At the r²SCAN level, an O atom (bonded to 2 In, 1 Ga and 1 Zn; 3.47 Å from the defect) at an O vacancy holding two H (charge +2; as one H on metal and a hydroxyl; the missing O was bonded to 1 In, 1 Ga and 1 Zn; nearest metals Zn at 1.9 Å, Ga at 2.0 Å, In at 2.5 Å, Ga at 2.7 Å and Ga at 3.1 Å) in glassy InGaZnO4 (remark: such values missed their lab check; a learned potential made the glass) shows a ¹⁷O quadrupole coupling constant (C_Q) of -2.90 MHz and an EFG asymmetry parameter η of 0.54.